Within DFT (r2SCAN), an O atom (bonded to 1 Ga and 3 Zn; 2.69 Å from the defect) at interstitial H (charge -1; as H on metal; nearest metals Zn at 1.6 Å, Zn at 2.0 Å, Zn at 2.4 Å, Ga at 2.5 Å and Ga at 2.9 Å) in a-GaZnO (Ga:Zn = 1:2) (remark: not checked against measurements; a learned potential made the glass; usually not the lowest form at this charge; includes a lasting rearrangement of the glass; without the cell's charged background, about 0.2 eV higher per unit of positive charge; with the core hole its sign may differ) is found to have an initial-state contribution to the O 1s binding energy shift from the average over O atoms in the defect-free film of -0.58 eV and a ΔE_B(O 1s, initial state) with respect to the same site in the defect-free cell of -0.07 eV. Within DFT (r2SCAN), an O atom (bonded to 2 In and 2 Zn; 2.41 Å from the defect) at an O vacancy with one H 2.8 Å away (charge -1; as H on metal; the missing O was bonded to 3 In; the metals nearest to the vacant site are In at 1.6 Å, In at 1.8 Å, In at 2.3 Å, In at 3.2 Å and Ga at 3.6 Å) in amorphous 3:1:1 indium-gallium-zinc oxide (remark: not checked against measurements; a learned potential made the glass; it may ionize in a larger cell; metals trap two of the electrons, and in HSE06 such forms are almost never as stable as charge +1; without the cell's charged background, about 0.2 eV higher per unit of positive charge; with the core hole its sign may differ) is found to have an initial-state contribution to the O 1s binding energy shift from the average over O atoms in the defect-free film of -0.52 eV and a ΔE_B(O 1s, initial state) with respect to the same site in the defect-free cell of -0.27 eV. Within DFT (r2SCAN), an O atom (bonded to 2 In, 1 Ga and 1 Zn; 3.77 Å from the defect) at an O vacancy with one H 2.9 Å away (charge -1; as H on metal; the missing O was bonded to 1 In, 1 Ga and 2 Zn; the metals nearest to the vacant site are Ga at 1.7 Å, In at 1.9 Å, Zn at 2.2 Å, Zn at 2.3 Å and In at 3.6 Å) in amorphous 3:2:1 indium-gallium-zinc oxide (remark: not checked against measurements; a learned potential made the glass; it may ionize in a larger cell; metals trap two of the electrons, and in HSE06 such forms are almost never as stable as charge +1; without the cell's charged background, about 0.2 eV higher per unit of positive charge; with the core hole its sign may differ) is found to have an initial-state contribution to the O 1s binding energy shift from the average over O atoms in the defect-free film of 0.52 eV and a ΔE_B(O 1s, initial state) with respect to the same site in the defect-free cell of -0.03 eV. Within DFT (r2SCAN), an O atom (bonded to 4 Zn; 3.33 Å from the defect) (the higher in shift of 2 such) at an O vacancy (charge 0; the missing O was bonded to 1 In and 3 Zn; nearest metals Zn at 1.7 Å, Zn at 1.7 Å, Zn at 1.7 Å, In at 2.5 Å and In at 3.4 Å) in a-InZnO (In:Zn = 1:5) (remark: not checked against measurements; a learned potential made the glass; with the core hole its sign may differ) is found to have an initial-state contribution to the O 1s binding energy shift from the average over O atoms in the defect-free film of 0.48 eV and a ΔE_B(O 1s, initial state) with respect to the same site in the defect-free cell of 0.06 eV. Within DFT (r2SCAN), an O atom (bonded to 3 Ga; 2.88 Å from the defect) at an O vacancy holding one H (charge +1; as H on metal; the missing O was bonded to 3 Ga; nearest metals Ga at 2.0 Å, Ga at 2.0 Å, Ga at 2.2 Å, Ga at 3.1 Å and Ga at 3.3 Å) in amorphous Ga2O3 (remark: not checked against measurements; a learned potential made the glass; without the cell's charged background, about 0.2 eV higher per unit of positive charge; with the core hole its sign may differ) is found to have an initial-state contribution to the O 1s binding energy shift from the average over O atoms in the defect-free film of -0.53 eV and a ΔE_B(O 1s, initial state) with respect to the same site in the defect-free cell of 0.08 eV. An O atom (of a hydroxyl; neighbours Zn at 2.02 Å (which has 5 O), In at 2.17 Å (5 O), In at 2.54 Å (6 O); H at 1.007 Å; 1.01 Å from the defect) at interstitial H (charge -1; as a hydroxyl; nearest metals Zn at 2.3 Å, In at 2.6 Å, Ga at 2.8 Å, In at 2.9 Å and Zn at 3.0 Å) in amorphous 5:1:3 indium-gallium-zinc oxide was studied in DFT (r2SCAN) (remark: not checked against measurements; a learned potential made the glass; it may ionize in a larger cell; metals trap two of the electrons, and in HSE06 such forms are almost never as stable as charge +1; without the cell's charged background, about 0.2 eV higher per unit of positive charge; with the core hole its sign may differ), where its initial-state contribution to the O 1s binding energy shift from the average over O atoms in the defect-free film equals 0.46 eV and its ΔE_B(O 1s, initial state) with respect to the same site in the defect-free cell equals 0.49 eV. Within DFT (r2SCAN), an O atom (neighbours Ga at 2.00 Å (which has 5 O), In at 2.09 Å (5 O), In at 2.13 Å (6 O)) in a-InGaO (In:Ga = 1:1) (no defects, quench #7) (remark: not checked against measurements; a learned potential made the glass) is found to have an initial-state contribution to the O 1s binding energy shift from the average over O atoms in the defect-free film of -0.32 eV. An O atom (of a hydroxyl; neighbours In at 2.11 Å (which has 5 O), In at 2.28 Å (5 O), In at 2.36 Å (5 O); H at 1.009 Å; 1.01 Å from the defect) at an O vacancy holding two H (charge +2; as one H on metal and a hydroxyl; the missing O was bonded to 3 In; nearest metals In at 1.9 Å, In at 2.3 Å, In at 2.7 Å, Zn at 3.3 Å and Zn at 3.4 Å) in amorphous In-Zn oxide (In:Zn = 1:1) was studied in DFT (r2SCAN) (remark: not checked against measurements; a learned potential made the glass; includes a lasting rearrangement of the glass; without the cell's charged background, about 0.2 eV higher per unit of positive charge; with the core hole its sign may differ), where its initial-state contribution to the O 1s binding energy shift from the average over O atoms in the defect-free film equals 1.09 eV and its ΔE_B(O 1s, initial state) with respect to the same site in the defect-free cell equals 1.11 eV. Within DFT (r2SCAN), an O atom (bonded to 4 In; 2.81 Å from the defect) at an O vacancy (charge +2; the missing O was bonded to 3 In; nearest metals In at 2.3 Å, In at 2.3 Å, In at 2.4 Å, Zn at 3.1 Å and In at 3.6 Å) in a-InZnO (In:Zn = 2:1) (remark: not checked against measurements; a learned potential made the glass; without the cell's charged background, about 0.2 eV higher per unit of positive charge; with the core hole its sign may differ) is found to have an initial-state contribution to the O 1s binding energy shift from the average over O atoms in the defect-free film of 0.76 eV and a ΔE_B(O 1s, initial state) with respect to the same site in the defect-free cell of 0.28 eV. Within DFT (r2SCAN), an O atom (bonded to 1 In and 2 Ga; 3.55 Å from the defect) at interstitial H (charge -1; as a hydroxyl; nearest metals Ga at 2.4 Å, In at 2.5 Å, In at 2.6 Å, In at 2.6 Å and In at 2.9 Å) in a-InGaO (In:Ga = 2:1) (remark: not checked against measurements; a learned potential made the glass; it may ionize in a larger cell; metals trap two of the electrons, and in HSE06 such forms are almost never as stable as charge +1; without the cell's charged background, about 0.2 eV higher per unit of positive charge; with the core hole its sign may differ) is found to have an initial-state contribution to the O 1s binding energy shift from the average over O atoms in the defect-free film of 0.03 eV and a ΔE_B(O 1s, initial state) with respect to the same site in the defect-free cell of 0.20 eV. An O atom (bonded to 2 In and 1 Ga; 3.97 Å from the defect) at an O vacancy holding two H (charge 0; as two H on metals; the missing O was bonded to 1 In, 1 Ga and 1 Zn; nearest metals Ga at 1.7 Å, Zn at 2.0 Å, In at 2.6 Å, Zn at 3.0 Å and In at 3.6 Å) in amorphous InGaZnO4 of low density (5.24 g/cm³) was studied in DFT (r2SCAN) (remark: not checked against measurements; a learned potential made the glass; includes a lasting rearrangement of the glass; with the core hole its sign may differ), where its initial-state contribution to the O 1s binding energy shift from the average over O atoms in the defect-free film equals 0.04 eV and its ΔE_B(O 1s, initial state) with respect to the same site in the defect-free cell equals 0.27 eV. An O atom (bonded to 1 In and 2 Ga; 3.31 Å from the defect) at an O vacancy holding one H (charge -1; as H on metal; the missing O was bonded to 1 Ga and 2 Zn; nearest metals Zn at 1.6 Å, Ga at 1.6 Å, Zn at 2.6 Å, Zn at 2.7 Å and Zn at 3.4 Å) in amorphous In-Ga-Zn oxide (In:Ga:Zn = 2:1:1) was studied in DFT (r2SCAN) (remark: not checked against measurements; a learned potential made the glass; it may ionize in a larger cell; metals trap two of the electrons, and in HSE06 such forms are almost never as stable as charge +1; without the cell's charged background, about 0.2 eV higher per unit of positive charge; with the core hole its sign may differ), where its initial-state contribution to the O 1s binding energy shift from the average over O atoms in the defect-free film equals -0.01 eV and its ΔE_B(O 1s, initial state) with respect to the same site in the defect-free cell equals -0.25 eV. Within DFT (r2SCAN), an O atom (bonded to 1 In and 2 Ga; to 2 In and 2 Ga without the defect; 2.58 Å from the defect) at an O vacancy (charge +2; the missing O was bonded to 1 In, 2 Ga and 1 Zn; nearest metals In at 2.0 Å, Ga at 2.3 Å, Zn at 2.4 Å, Ga at 2.4 Å and In at 2.7 Å) in amorphous 1:3:2 indium-gallium-zinc oxide (remark: not checked against measurements; a learned potential made the glass; includes a lasting rearrangement of the glass; without the cell's charged background, about 0.2 eV higher per unit of positive charge; with the core hole its sign may differ) is found to have an initial-state contribution to the O 1s binding energy shift from the average over O atoms in the defect-free film of 0.46 eV and a ΔE_B(O 1s, initial state) with respect to the same site in the defect-free cell of 0.24 eV. An O atom (neighbours Zn at 1.94 Å (which has 4 O), Zn at 1.96 Å (4 O), Zn at 1.97 Å (4 O), In at 2.36 Å (6 O)) in amorphous 1:3:6 indium-gallium-zinc oxide (no defects, quench #8) was studied in DFT (r2SCAN) (remark: not checked against measurements; a learned potential made the glass), where its initial-state contribution to the O 1s binding energy shift from the average over O atoms in the defect-free film equals -0.29 eV. An O atom (bonded to 3 In and 1 Ga; 3.81 Å from the defect) at an O vacancy holding one H (charge +1; as H on metal; the missing O was bonded to 1 In and 2 Ga; nearest metals Ga at 1.7 Å, In at 2.0 Å, Ga at 2.6 Å, Ga at 3.3 Å and In at 3.4 Å) in a-InGaO (In:Ga = 1:2) was studied in DFT (r2SCAN) (remark: not checked against measurements; a learned potential made the glass; without the cell's charged background, about 0.2 eV higher per unit of positive charge; with the core hole its sign may differ), where its initial-state contribution to the O 1s binding energy shift from the average over O atoms in the defect-free film equals 0.74 eV and its ΔE_B(O 1s, initial state) with respect to the same site in the defect-free cell equals 0.10 eV. An O atom (bonded to 2 Ga and 2 Zn; 3.68 Å from the defect) at interstitial H (charge -1; as a hydroxyl; nearest metals Ga at 2.3 Å, Ga at 2.6 Å, Ga at 2.7 Å, Zn at 3.0 Å and Ga at 3.2 Å) in amorphous Ga-Zn oxide (Ga:Zn = 5:1) was studied in DFT (r2SCAN) (remark: not checked against measurements; a learned potential made the glass; metals trap two of the electrons; includes a lasting rearrangement of the glass; without the cell's charged background, about 0.2 eV higher per unit of positive charge; with the core hole its sign may differ), where its initial-state contribution to the O 1s binding energy shift from the average over O atoms in the defect-free film equals 0.07 eV and its ΔE_B(O 1s, initial state) with respect to the same site in the defect-free cell equals -0.04 eV. Within DFT (r2SCAN), an O atom (bonded to 4 In; 3.89 Å from the defect) at an O vacancy holding two H (charge +2; as one H on metal and a hydroxyl; the missing O was bonded to 2 In and 2 Ga; nearest metals Ga at 1.8 Å, In at 2.4 Å, Ga at 2.4 Å, In at 2.4 Å and Ga at 3.4 Å) in amorphous In-Ga oxide (In:Ga = 3:1) (remark: not checked against measurements; a learned potential made the glass; without the cell's charged background, about 0.2 eV higher per unit of positive charge; with the core hole its sign may differ) is found to have an initial-state contribution to the O 1s binding energy shift from the average over O atoms in the defect-free film of 0.38 eV and a ΔE_B(O 1s, initial state) with respect to the same site in the defect-free cell of 0.14 eV. An O atom (bonded to 2 In and 3 Zn; to 1 In and 3 Zn without the defect; 3.10 Å from the defect) at interstitial H (charge -1; as a hydroxyl; nearest metals Zn at 2.2 Å, Zn at 2.4 Å, Zn at 2.5 Å, Zn at 2.5 Å and Zn at 2.6 Å) in a-InZnO (In:Zn = 1:3) was studied in DFT (r2SCAN) (remark: not checked against measurements; a learned potential made the glass; it may ionize in a larger cell; metals trap two of the electrons, and in HSE06 such forms are almost never as stable as charge +1; without the cell's charged background, about 0.2 eV higher per unit of positive charge; with the core hole its sign may differ), where its initial-state contribution to the O 1s binding energy shift from the average over O atoms in the defect-free film equals -0.27 eV and its ΔE_B(O 1s, initial state) with respect to the same site in the defect-free cell equals -0.47 eV. An O atom (bonded to 2 Ga and 1 Zn; 2.79 Å from the defect) at an O vacancy holding one H (charge -1; as H on metal; the missing O was bonded to 2 Ga and 2 Zn; nearest metals Ga at 1.6 Å, Ga at 2.1 Å, Zn at 2.4 Å, Zn at 3.3 Å and Zn at 3.4 Å) in a-GaZnO (Ga:Zn = 2:1) was studied in DFT (r2SCAN) (remark: not checked against measurements; a learned potential made the glass; metals trap two of the electrons; includes a lasting rearrangement of the glass; without the cell's charged background, about 0.2 eV higher per unit of positive charge; with the core hole its sign may differ), where its initial-state contribution to the O 1s binding energy shift from the average over O atoms in the defect-free film equals 0.26 eV and its ΔE_B(O 1s, initial state) with respect to the same site in the defect-free cell equals 0.00 eV. Within DFT (r2SCAN), an O atom (bonded to 2 In and 2 Zn; 3.58 Å from the defect) at an O vacancy (charge +2; the missing O was bonded to 2 In and 2 Zn; nearest metals Zn at 2.2 Å, Zn at 2.2 Å, Ga at 2.7 Å, In at 2.8 Å and In at 2.9 Å) in amorphous 1:1:4 indium-gallium-zinc oxide (remark: not checked against measurements; a learned potential made the glass; without the cell's charged background, about 0.2 eV higher per unit of positive charge; with the core hole its sign may differ) is found to have an initial-state contribution to the O 1s binding energy shift from the average over O atoms in the defect-free film of -0.05 eV and a ΔE_B(O 1s, initial state) with respect to the same site in the defect-free cell of 0.13 eV. An O atom (bonded to 1 Ga and 2 Zn; to 1 Ga and 3 Zn without the defect; 3.54 Å from the defect) at an O vacancy (charge +2; the missing O was bonded to 4 Zn; nearest metals Zn at 1.6 Å, Zn at 1.9 Å, Zn at 2.2 Å, Zn at 2.5 Å and Zn at 3.1 Å) in a-GaZnO (Ga:Zn = 1:5) was studied in DFT (r2SCAN) (remark: not checked against measurements; a learned potential made the glass; includes a lasting rearrangement of the glass; without the cell's charged background, about 0.2 eV higher per unit of positive charge; with the core hole its sign may differ), where its initial-state contribution to the O 1s binding energy shift from the average over O atoms in the defect-free film equals -0.18 eV and its ΔE_B(O 1s, initial state) with respect to the same site in the defect-free cell equals -0.52 eV. An O atom (bonded to 2 Ga and 1 Zn; 3.95 Å from the defect) at an O vacancy (charge +2; the missing O was bonded to 1 In, 1 Ga and 1 Zn; nearest metals Zn at 1.7 Å, Ga at 1.9 Å, In at 2.3 Å, Ga at 3.5 Å and Ga at 3.8 Å) in amorphous 2:3:1 indium-gallium-zinc oxide was studied in DFT (r2SCAN) (remark: not checked against measurements; a learned potential made the glass; without the cell's charged background, about 0.2 eV higher per unit of positive charge; with the core hole its sign may differ), where its initial-state contribution to the O 1s binding energy shift from the average over O atoms in the defect-free film equals 0.40 eV and its ΔE_B(O 1s, initial state) with respect to the same site in the defect-free cell equals 0.18 eV. Within DFT (r2SCAN), an O atom (bonded to 2 In and 1 Zn; to 2 In and 2 Zn without the defect; 1.61 Å from the defect) at interstitial H (charge +1; as a hydroxyl; nearest metals Zn at 2.3 Å, In at 2.7 Å, Zn at 2.8 Å, In at 2.9 Å and Zn at 3.0 Å) in a-InZnO (In:Zn = 1:2) (remark: not checked against measurements; a learned potential made the glass; includes a lasting rearrangement of the glass; without the cell's charged background, about 0.2 eV higher per unit of positive charge; with the core hole its sign may differ) is found to have an initial-state contribution to the O 1s binding energy shift from the average over O atoms in the defect-free film of -0.42 eV and a ΔE_B(O 1s, initial state) with respect to the same site in the defect-free cell of -0.45 eV. An O atom (bonded to 1 In and 3 Zn; 2.73 Å from the defect) at an O vacancy holding one H (charge -1; as H on metal; the missing O was bonded to 1 Ga and 2 Zn; nearest metals Zn at 1.6 Å, Ga at 1.7 Å, Zn at 2.1 Å, Zn at 3.2 Å and Ga at 3.3 Å) in amorphous In-Ga-Zn oxide (In:Ga:Zn = 1:1:2) was studied in DFT (r2SCAN) (remark: not checked against measurements; a learned potential made the glass; it may ionize in a larger cell; metals trap two of the electrons, and in HSE06 such forms are almost never as stable as charge +1; without the cell's charged background, about 0.2 eV higher per unit of positive charge; with the core hole its sign may differ), where its initial-state contribution to the O 1s binding energy shift from the average over O atoms in the defect-free film equals 0.00 eV and its ΔE_B(O 1s, initial state) with respect to the same site in the defect-free cell equals 0.08 eV.